Calculated properties

the reaction Cu(acac)2* → Cu(CH3C(O)CHC(CH2)O)(acac)* + H* on Al-terminated θ-CuAl2(001) precovered with 2.7 C2H5 per nm², 1.83 nm² cell, acac: acetylacetonate
functional: harmonic transition-state theory on RPBE//rev-vdW-DF2
remark: the surface itself rearranges; it may split as it lands; may be too fast, as any rise to the separated fragments isn't counted
log10 k$_{f}$(200 °C) in s⁻¹: 5.1
log10 k$_{f}$(300 °C) in s⁻¹: 6.6
log10 k$_{f}$(400 °C) in s⁻¹: 7.6

the reaction SiCl2CH2CHCH2* → CH2CHCH2* + SiCl2* on Ni/Si-terminated NiSi(010) (axes b < a < c)
functional: harmonic transition-state theory on rev-vdW-DF2
remark: this method missed its lab check on barriers; the saddle has no imaginary mode on a rigid slab
log10 k$_{f}$(200 °C) in s⁻¹: 1.4
log10 k$_{f}$(300 °C) in s⁻¹: 3.3
log10 k$_{f}$(400 °C) in s⁻¹: 4.7
common logarithm of the rate constant of the back reaction in s⁻¹ per site, at 300 °C and unit coverages: 4.1

hydrogen loss from adsorbed CH$_{3}$CH$_{2}$CHC (CH$_{3}$CH$_{2}$CHC* → CH$_{3}$CHCHC* + H*) on the Si/Ti-terminated C54-TiSi$_{2}$(131) slab with bulk axes a < b < c
functional: harmonic transition-state theory on r2SCAN+rVV10//rev-vdW-DF2
remark: the same calculation in rev-vdW-DF2 missed its lab check on barriers
log10 k$_{f}$(200 °C) in s⁻¹: 10.1
log10 k$_{f}$(300 °C) in s⁻¹: 10.7
log10 k$_{f}$(400 °C) in s⁻¹: 11.1
common logarithm of the rate constant of the back reaction in s⁻¹ per site, at 300 °C and unit coverages: 10.5

*CF$_{3}$CHO → *CF$_{3}$CO + *H on Ir(111) predosed with iodine to 2.9 atoms nm⁻², A = 1.03 nm²
functional: harmonic transition-state theory on rev-vdW-DF2
remark: this method missed its lab check on clean surfaces' barriers; only an estimate, as no saddle converged
log10 k$_{f}$(200 °C) in s⁻¹: 12.9
log10 k$_{f}$(300 °C) in s⁻¹: 12.9
log10 k$_{f}$(400 °C) in s⁻¹: 12.9
common logarithm of the rate constant of the back reaction in s⁻¹ per site, at 300 °C and unit coverages: 7.3

reaction HfCp2Cl2* → HfCp2Cl* + Cl* on Hf/N-terminated HfN(100)
functional: harmonic transition-state theory on rev-vdW-DF2
remark: this method missed its lab check on barriers; the saddle has no imaginary mode on a rigid slab
log10 k$_{f}$(200 °C) in s⁻¹: 6.1
log10 k$_{f}$(300 °C) in s⁻¹: 7.2
log10 k$_{f}$(400 °C) in s⁻¹: 7.9
common logarithm of the rate constant of the back reaction in s⁻¹ per site, at 300 °C and unit coverages: -2.9
log10 γ at 300 °C, γ = reaction probability per gas-surface collision: 0.0

the reaction Ru(CH2CHCHCH2)(CO)3* → Ru(CO)3* + CH2CHCHCH2* on Ru(0001) precovered with 10.1 H per nm², 1.59 nm² cell
functional: harmonic transition-state theory on rev-vdW-DF2
remark: this method missed its lab check on clean surfaces' barriers; a ligand is bound by another atom than usual; the barrier may be too high, as the path starts above the reactants' lowest state; the search may have missed a lower arrangement of the layer; no saddle was found on the path; may be too fast, as any rise to the separated fragments isn't counted
log10 k$_{f}$(200 °C) in s⁻¹: 5.2
log10 k$_{f}$(300 °C) in s⁻¹: 6.9
log10 k$_{f}$(400 °C) in s⁻¹: 8.1

the reaction Rh(acac)(CO)2* + O* → Rh(CH3C(O)CHC(CH2)O)(CO)2* + OH* on Rh(211) precovered with 7.9 O per nm², 1.78 nm² cell, acac: acetylacetonate
functional: harmonic transition-state theory on r2SCAN+rVV10//rev-vdW-DF2
remark: the same calculation in rev-vdW-DF2 missed its lab check on clean surfaces' barriers; the surface itself rearranges; the layer rearranges into a higher form than its reference, and a lower one may exist; the barrier may be too high, as the path starts above the reactants' lowest state; the slab's lower magnetic state isn't used; may be too fast, as any rise to the separated fragments isn't counted
common logarithm of the rate constant of the forward reaction in s⁻¹ per site, at 200 °C and unit coverages: 2.7
common logarithm of the rate constant of the forward reaction in s⁻¹ per site, at 300 °C and unit coverages: 4.3
common logarithm of the rate constant of the forward reaction in s⁻¹ per site, at 400 °C and unit coverages: 5.4

the reaction SiCl3OC(CH3)(CHC(CH3)(O))* → acac* + SiCl3* on Co/Si-terminated CoSi2(110), acac: acetylacetonate
functional: harmonic transition-state theory on optB88-vdW//rev-vdW-DF2
remark: the same calculation in rev-vdW-DF2 missed its lab check on barriers; a lower, chelated state may have been missed; only an estimate, as no saddle converged
log10 k$_{f}$(200 °C) in s⁻¹: 6.4
log10 k$_{f}$(300 °C) in s⁻¹: 7.4
log10 k$_{f}$(400 °C) in s⁻¹: 8.2

*CH$_{3}$CH$_{2}$I → *CH$_{2}$CH$_{2}$I + *H on Mo(110) predosed with oxygen to 10.7 atoms nm⁻², A = 1.12 nm²
functional: harmonic transition-state theory on optB88-vdW//rev-vdW-DF2
remark: the same calculation in rev-vdW-DF2 missed its lab check on clean surfaces' barriers; the layer has a lower arrangement that the search missed; the barrier may be too high, as the path starts above the reactants' lowest state; the layer rearranges into a higher form than its reference, and a lower one may exist; further bonds break past the saddle
log10 k$_{f}$(200 °C) in s⁻¹: -0.3
log10 k$_{f}$(300 °C) in s⁻¹: 1.8
log10 k$_{f}$(400 °C) in s⁻¹: 3.2

the reaction CH3CHC* → CH2CHC* + H* on Al-terminated Ni2Al3(10-11)
functional: harmonic transition-state theory on rev-vdW-DF2
remark: this method missed its lab check on barriers
log10 k$_{f}$(200 °C) in s⁻¹: 2.8
log10 k$_{f}$(300 °C) in s⁻¹: 4.6
log10 k$_{f}$(400 °C) in s⁻¹: 5.8
common logarithm of the rate constant of the back reaction in s⁻¹ per site, at 300 °C and unit coverages: 3.7

the reaction Ta(NH2)I5* → TaI5* + NH2* on N-terminated ε-TaN(10-11)
functional: harmonic transition-state theory on r2SCAN+rVV10//rev-vdW-DF2
remark: the same calculation in rev-vdW-DF2 missed its lab check on barriers; the path may rise further; only an estimate, as no saddle converged; a reactant or product has no intact minimum
log10 k$_{f}$(200 °C) in s⁻¹: 9.7
log10 k$_{f}$(300 °C) in s⁻¹: 10.2
log10 k$_{f}$(400 °C) in s⁻¹: 10.5

decomposition of chemisorbed or physisorbed AlH$_{2}$ to surface-bound AlH and H on Al/Ru-terminated RuAl(110)
functional: harmonic transition-state theory on r2SCAN+rVV10//rev-vdW-DF2
remark: the same calculation in rev-vdW-DF2 missed its lab check on barriers; the slab's lower magnetic state isn't used
log10 k$_{f}$(200 °C) in s⁻¹: 12.8
log10 k$_{f}$(300 °C) in s⁻¹: 12.9
log10 k$_{f}$(400 °C) in s⁻¹: 13.0
common logarithm of the rate constant of the back reaction in s⁻¹ per site, at 300 °C and unit coverages: 11.4

SiH$_{3}$N(CH$_{3}$)$_{2}$(ad) → SiH$_{2}$N(CH$_{3}$)$_{2}$(ad) + H(ad) on Co/Si-terminated CoSi(100) precovered with 13.7 × 10¹⁴ Si atoms/cm², A = 1.17 nm²
functional: harmonic transition-state theory on optB88-vdW//rev-vdW-DF2
remark: the same calculation in rev-vdW-DF2 missed its lab check on clean surfaces' barriers; may be too fast, as any rise to the separated fragments isn't counted
log10 k$_{f}$(200 °C) in s⁻¹: 3.8
log10 k$_{f}$(300 °C) in s⁻¹: 5.3
log10 k$_{f}$(400 °C) in s⁻¹: 6.3
log10 γ at 300 °C, γ = reaction probability per gas-surface collision: -4.5

Mo(PF$_{3}$)$_{4}$* → Mo(PF$_{3}$)$_{3}$* + PF$_{3}$* on the Mo/Si-terminated tetragonal MoSi$_{2}$(110) surface
functional: harmonic transition-state theory on RPBE//rev-vdW-DF2
remark: an earlier saddle may be higher; no saddle was found on the path
log10 k$_{f}$(200 °C) in s⁻¹: 9.2
log10 k$_{f}$(300 °C) in s⁻¹: 10.1
log10 k$_{f}$(400 °C) in s⁻¹: 10.7

CH$_{3}$NCH$_{2}$* dissociation to CH$_{3}$NCH* + H* on the (110) face of Al-terminated D0₂₃ (ZrAl3-type) ZrAl$_{3}$
functional: harmonic transition-state theory on optB88-vdW//rev-vdW-DF2
remark: the same calculation in rev-vdW-DF2 missed its lab check on barriers
log10 k$_{f}$(200 °C) in s⁻¹: 6.7
log10 k$_{f}$(300 °C) in s⁻¹: 7.8
log10 k$_{f}$(400 °C) in s⁻¹: 8.7
common logarithm of the rate constant of the back reaction in s⁻¹ per site, at 300 °C and unit coverages: 4.5
log10 γ at 300 °C, γ = reaction probability per gas-surface collision: 0.0

formation of Mo(NH$_{2}$)(PF$_{3}$)$_{4}$* and H* from Mo(NH$_{3}$)(PF$_{3}$)$_{4}$* on the Mo/N-terminated β-Mo$_{2}$N(001) slab
functional: harmonic transition-state theory on rev-vdW-DF2
remark: this method missed its lab check on barriers
log10 k$_{f}$(200 °C) in s⁻¹: 7.0
log10 k$_{f}$(300 °C) in s⁻¹: 7.9
log10 k$_{f}$(400 °C) in s⁻¹: 8.6
common logarithm of the rate constant of the back reaction in s⁻¹ per site, at 300 °C and unit coverages: -7.8

the reaction CH3CC* → CH2CC* + H* on Al/Cu-terminated η2-CuAl(001) (axes b < c < a)
functional: harmonic transition-state theory on rev-vdW-DF2
remark: this method missed its lab check on barriers
log10 k$_{f}$(200 °C) in s⁻¹: -1.3
log10 k$_{f}$(300 °C) in s⁻¹: 0.9
log10 k$_{f}$(400 °C) in s⁻¹: 2.4
common logarithm of the rate constant of the back reaction in s⁻¹ per site, at 300 °C and unit coverages: 1.8

the reaction H2O* + O* → 2 OH* on Al/Rh-terminated RhAl(110) precovered with 6.9 Al(CH3) per nm², 1.01 nm² cell
functional: harmonic transition-state theory on optB88-vdW//rev-vdW-DF2
remark: the same calculation in rev-vdW-DF2 missed its lab check on clean surfaces' barriers; an adsorbed state may be short-lived; the surface itself rearranges; the layer rearranges into a higher form than its reference, and a lower one may exist
common logarithm of the rate constant of the forward reaction in s⁻¹ per site, at 200 °C and unit coverages: 4.9
common logarithm of the rate constant of the forward reaction in s⁻¹ per site, at 300 °C and unit coverages: 5.8
common logarithm of the rate constant of the forward reaction in s⁻¹ per site, at 400 °C and unit coverages: 6.3

reaction Ti(N(CH3)2)2Cl2* → Ti(N(CH3)2)2Cl* + Cl* on Si/Ti-terminated Ti5Si3(0001)
functional: harmonic transition-state theory on RPBE//rev-vdW-DF2
remark: the program warned about an electronic state; the barrier may be far too high, as the path may not begin at the reactant's lowest pose; it probably has a faster way to split
log10 k$_{f}$(200 °C) in s⁻¹: 6.8
log10 k$_{f}$(300 °C) in s⁻¹: 7.8
log10 k$_{f}$(400 °C) in s⁻¹: 8.5
common logarithm of the rate constant of the back reaction in s⁻¹ per site, at 300 °C and unit coverages: -3.8
log10 γ at 300 °C, γ = reaction probability per gas-surface collision: -3.5

dissociation step *Pt(CH$_{2}$CHCH$_{2}$)(CH$_{2}$CHCH) → *Pt(CH$_{2}$CHCH$_{2}$) + *CH$_{2}$CHCH on the (111) facet of Pt
functional: harmonic transition-state theory on optB88-vdW//rev-vdW-DF2
remark: the same calculation in rev-vdW-DF2 missed its lab check on barriers
log10 k$_{f}$(200 °C) in s⁻¹: 9.3
log10 k$_{f}$(300 °C) in s⁻¹: 9.9
log10 k$_{f}$(400 °C) in s⁻¹: 10.4
common logarithm of the rate constant of the back reaction in s⁻¹ per site, at 300 °C and unit coverages: 9.2

reaction Ni(EtCp)* → Ni* + (EtCp)* on Al-terminated NiAl(100)
functional: harmonic transition-state theory on rev-vdW-DF2
remark: this method missed its lab check on barriers
log10 k$_{f}$(200 °C) in s⁻¹: -1.4
log10 k$_{f}$(300 °C) in s⁻¹: 0.9
log10 k$_{f}$(400 °C) in s⁻¹: 2.6
common logarithm of the rate constant of the back reaction in s⁻¹ per site, at 300 °C and unit coverages: 0.7

SiF$_{4}$* → SiF$_{3}$* + F* on Ru/Si-terminated CsCl-type RuSi(110) with 12.3 F/nm² preadsorbed, A = 0.97 nm²
functional: harmonic transition-state theory on optB88-vdW//rev-vdW-DF2
remark: the same calculation in rev-vdW-DF2 missed its lab check on clean surfaces' barriers; the surface itself rearranges; the layer rearranges into a lower form than its reference; an adsorbed state may be short-lived; the layer has a lower arrangement that the search missed; counts from the reactant's rearranged layer; may include a further rebuilding of the surface
log10 k$_{f}$(200 °C) in s⁻¹: -12.1
log10 k$_{f}$(300 °C) in s⁻¹: -7.9
log10 k$_{f}$(400 °C) in s⁻¹: -5.0

reaction TiCpCl3* → Ti(cyclo[CCHCHCHCH])Cl3* + H* on Al-terminated Al3Ti(110) precovered with 2.9 CH3CH(CH2)CH3 per nm², A = 1.4 nm²
functional: harmonic transition-state theory on r2SCAN+rVV10//rev-vdW-DF2
remark: the same calculation in rev-vdW-DF2 missed its lab check on clean surfaces' barriers; the program warned about an electronic state; the layer rearranges into a higher form than its reference, and a lower one may exist; the search may have missed a lower arrangement of the layer; may be too fast, as any rise to the separated fragments isn't counted
log10 k$_{f}$(200 °C) in s⁻¹: 2.8
log10 k$_{f}$(300 °C) in s⁻¹: 4.4
log10 k$_{f}$(400 °C) in s⁻¹: 5.5